First-principles data

Al2(SeO3)3·6H2O (P-62c)
functional: r2SCAN+rVV10
m*_DOS (electrons): 8.9 m_e
CB effective density of states at room temperature: 6.7e+20 cm^-3
gap to the next-higher conduction band: 0.00 eV
effective mass (holes): 13 m_e
hole DOS effective mass: 17 m_e
hole effective density of states (Nv) at room temperature: 1.7e+21 cm^-3

monoclinic Y5NbN6 (C2/m, monoclinic)
functional: r²SCAN
atomic volume: 13.7 A^3/atom

orthorhombic Ba2Mg3Bi4 (Cmce, orthorhombic)
functional: r2SCAN+rVV10
Ba 5d PDOS at EF (states/eV/Ba atom): 0.13
Bi 6s PDOS at EF (states/eV/Bi atom): 0.011
Bi 6p PDOS at EF (states/eV/Bi atom): 0.43

trigonal RbTlMgBr6 (P312, trigonal)
functional: r2SCAN+rVV10
m*_DOS (electrons): 0.76 m_e
CB effective density of states at room temperature: 1.7e+19 cm^-3
gap to the next-higher conduction band: 3.53 eV
effective mass (holes): 4.2 m_e
hole DOS effective mass: 12 m_e
hole effective density of states (Nv) at room temperature: 1e+21 cm^-3

tetragonal Fe4Rh4Pd5 (I4/m, tetragonal)
functional: r²SCAN
magnetic moment: 1.46 μB/atom

tetragonal BaIn3Ge (I4mm, tetragonal)
functional: r²SCAN
magnitude of e²qQ/h at the Ge site: 8.03 MHz
highest nuclear quadrupole resonance frequency of germanium: 1.34 MHz

AuSn4Se2S (P2/m)
functional: r2SCAN+rVV10
Fermi-level density of states: 0.30 per eV per atom

monoclinic Sr2Pd3Bi2 (C2/m, monoclinic)
functional: r2SCAN+rVV10
Sr 4d PDOS at EF (states/eV/Sr atom): 0.41
Pd 4d PDOS at EF (states/eV/Pd atom): 0.25
Bi 6s PDOS at EF (states/eV/Bi atom): 0.027
Bi 6p PDOS at EF (states/eV/Bi atom): 0.49

cubic FeCoGaSi (F-43m, cubic)
functional: r²SCAN
ΔEf: -0.17 eV atom⁻¹

tetragonal CaCo4B4 (P42/n, tetragonal)
functional: r²SCAN
average Bader volume per Ca atom: 11.7 Å³
average Bader volume per Co atom: 10.7 Å³
average Bader volume per B atom: 8.9 Å³

orthorhombic YCu3Zn2 (Cmmm, orthorhombic)
functional: r²SCAN
elastic constant C11: 169 GPa
elastic constant C12: 76.1 GPa
elastic constant C13: 75.7 GPa
elastic constant C22: 165 GPa
elastic constant C23: 86.9 GPa
elastic constant C33: 187 GPa

triclinic C6H8N6O4 (P-1, triclinic)
functional: HSE
calculated minimum direct energy gap: 4.28 eV
calculated band gap with SOC: 4.24 eV

Ba5PdAu (C2/c)
functional: r²SCAN
zz component of the Pd electric-field-gradient tensor in its principal axis system: -8.28 ×10²¹ V/m²
EFG asymmetry parameter η at the Pd site: 0.18
magnitude of e²qQ/h at the Pd site: 132 MHz
highest nuclear quadrupole resonance frequency of palladium: 39.4 MHz

AgScSnSe3 (Pnma)
functional: r2SCAN+rVV10
zz component of the Sn electric-field-gradient tensor in its principal axis system: -13.7 ×10²¹ V/m²
EFG asymmetry parameter η at the Sn site: 0.46

monoclinic Mg2Ni2Ga (C2/c, monoclinic)
functional: r²SCAN
intraband plasma frequency: 3.92 eV
root mean square (RMS) electron velocity on the Fermi surface: 5.31 ×10⁵ m/s
bulk resistivity × electron mean free path: 18.8 ×10⁻¹⁶ Ω m²
plasma frequency along the direction where it is lowest: 3.02 eV
largest principal plasma frequency: 5.23 eV
ρ × λ (best axis): 11.6 ×10⁻¹⁶ Ω m²

monoclinic Cr4Si2O7Br2 (Pc, monoclinic)
functional: r2SCAN+U
⟨q_Bader⟩(Cr): 1.45 e
⟨q_Bader⟩(Si): 3.32 e
⟨q_Bader⟩(O): -1.58 e
⟨q_Bader⟩(Br): -0.71 e

triclinic C17H13FO2 (P-1, triclinic)
functional: r2SCAN+rVV10
n(C 2p) per atom summed over filled states: 2.8
occupied C 2p band centre relative to the VBM: -5.46 eV
n(H 1s) per atom summed over filled states: 0.7
occupied H 1s band centre relative to the VBM: -6.41 eV
n(O 2p) per atom summed over filled states: 4.4
occupied O 2p band centre relative to the VBM: -5.70 eV

Heusler Fe2CrGa
functional: r²SCAN
Fe 3d PDOS at EF (states/eV/Fe atom): 0.58
Cr 3d PDOS at EF (states/eV/Cr atom): 0.65
Ga 4s PDOS at EF (states/eV/Ga atom): 0.027
Ga 4p PDOS at EF (states/eV/Ga atom): 0.16

triclinic C18H20Br2N4O6 (P-1, triclinic)
functional: r2SCAN+rVV10
energy offset between the first and second valence bands: 0.00 eV

triclinic C18H34N4O10U (P-1, triclinic)
functional: r2SCAN+rVV10
mh* at 11° from [10−1]: 3.7 m_e
mh* at 25° from [111]: 5.2 m_e
mh* at 15° from [1−10]: 17 m_e

hexagonal ordered MoSe1.5S0.5 (P-6m2, hexagonal)
functional: r2SCAN+rVV10
zz component of the S electric-field-gradient tensor in its principal axis system: -5.95 ×10²¹ V/m²
EFG asymmetry parameter η at the S site: 0.00
magnitude of e²qQ/h at the S site: 9.98 MHz
highest nuclear quadrupole resonance frequency of sulfur: 4.99 MHz

YMgPdAu (F-43m)
functional: r²SCAN
Fermi-level density of states: 0.57 per eV per atom

Ta5Nb4Pt (P4/mmm)
functional: r²SCAN
Fermi-level density of states: 1.04 per eV per atom

monoclinic Ni4ZnSb (C2/m, monoclinic), Mössbauer hyperfine parameters of 121Sb
functional: r²SCAN
δ(Sb) relative to InSb: 3.32 mm/s
Sb quadrupole coupling constant: -3.56 mm/s
zz component of the Sb electric-field-gradient tensor in its principal axis system: 8.12 ×10²¹ V/m²
EFG asymmetry parameter η at the Sb site: 0.01

tetragonal Ca2AgAu4Ge3 (P-4m2, tetragonal)
functional: r²SCAN
bare Drude plasma energy: 4.89 eV
lowest unscreened intraband plasma energy over electric-field directions: 4.31 eV
lowest-energy plasmon: 12.29 eV
−Re(ε)/Im(ε) at a wavelength of 633 nm: 0.22
solar absorptance of an opaque sample: 39 %
luminous transmittance of a 10 nm thick film: 34 %

YRhSn (P-62m)
functional: r²SCAN
Y 4d PDOS at EF (states/eV/Y atom): 0.58
Rh 4d PDOS at EF (states/eV/Rh atom): 0.49
Sn 5s PDOS at EF (states/eV/Sn atom): 0.014
Sn 5p PDOS at EF (states/eV/Sn atom): 0.56

tetragonal TiNiRhIn (I-4m2, tetragonal)
functional: r²SCAN
σ_abs/V for a small spherical nanoparticle in water at λ = 400–700 nm: 9.9 μm²/μm³
σ_abs/V for a small spherical nanoparticle in water at λ = 700–1350 nm: 3.9 μm²/μm³

orthorhombic RbLaCdTe3 (Cmcm, orthorhombic)
functional: r2SCAN+rVV10
nearest-neighbour bond length d(Cd–Te): 2.80 Å
nearest-neighbour bond length d(La–Te): 3.24 Å
nearest-neighbour bond length d(Rb–Te): 3.66 Å

monoclinic Ba3Pt2Au4 (C2/m, monoclinic)
functional: r²SCAN
calculated band gap with SOC: 0.00 eV

hexagonal ordered Hf0.5Zr0.5Ni3 (P63/mmc, hexagonal)
functional: r²SCAN
smallest nickel–nickel separation d_min: 2.45 Å
nearest-neighbour bond length d(Zr–Ni): 2.61 Å
nearest-neighbour bond length d(Hf–Ni): 2.62 Å

orthorhombic Sr2AuGe3 (Fmmm, orthorhombic)
functional: r²SCAN
Fermi-level DOS including spin-orbit effects: 0.14 per eV per atom

CsTlVS3 (P-1)
functional: r2SCAN+rVV10
conduction-band effective mass: 3.50 m_e